Calculated properties

At the harmonic transition-state theory on optB88-vdW//rev-vdW-DF2 level, chlorine abstraction from adsorbed Al(N(CH3)2)3Cl by the aluminum/ruthenium-terminated (110) face of RuAl to leave Al(N(CH3)2)3 and Cl on the surface (remark: the same calculation in rev-vdW-DF2 missed its lab check on barriers) shows a lg(k_fwd/s⁻¹) at 200 °C of 8.1, a lg(k_fwd/s⁻¹) at 300 °C of 9.0, a lg(k_fwd/s⁻¹) at 400 °C of 9.7 and a log10 of the reverse rate constant in s⁻¹ at 300 °C, per site at unit coverages of 6.4. According to RPBE, one Au adatom on the Co(0001) surface biaxially compressed by 1.5% (remark: not checked against measurements) has an adatom migration barrier for hopping in the most favorable direction of 0.066 eV. At the HSE06 on r²SCAN geometries level, a recoiling Ga atom in GaInAs2 (CuAu-type ordered zincblende, As_4 first-neighbour shell, 144 atoms, T = 0 K, direction about 3° from [111] and 5° to the closest bond, passing 0.2 Å from the As atom 2.5 Å ahead, one MD run with a 13.1 eV recoil) (remark: not checked against measurements) shows a trajectory's peak potential energy above that of the defect-free crystal of 10.41 eV. At the DFT-HSE06 level, an indium substitutional complexed with a selenium substitutional in diamond cubic Si in Fd-3m, #227 (N↑ − N↓ equivalent to 0 μB at q = +1 and 1 μB at q = 0) (remark: such values missed their lab check) shows a 0 K emission peak width (FWHM) for capture of a CBM electron by the +1 charge state of 0.06 eV and an emission FWHM at 0 K for hole capture in charge state 0 of 0.07 eV.